DFT results

interstitial C at the asymmetric 70° grain boundary (10 -6 -4 1)/(8 -6 -2 -9) in hcp Ru, site ranked 89 of 94 from the most stable by a learned potential, 0.99 solute atoms per nm² / PBEsol (remark: not checked against measurements) / segregation energy E$_{seg}$, referenced to the lowest-energy site in bulk Ru (negative means segregation is favorable): 0.59 eV